Q: What does DFT (LDA) give for the (111) surface plane of AuSn2 (Fm-3m) (11.6 Å film)?
A: The work function is 4.30 eV.

Q: What does DFT-PBEsol give for a (001) film of CuAsS (about 11 Å thick, with Li for the outermost As)?
A: The work function is 4.45 eV.

Task: estimate the DFT-r2SCAN result for the (110) surface of TaNbC2 (P4/mmm) (4.4 Å film).
Answer: work function 3.25 eV

Task: estimate the DFT-PBEsol result for a (0001) film of Zr (about 13 Å thick, with Ti for the outermost Zr).
Answer: work function 3.99 eV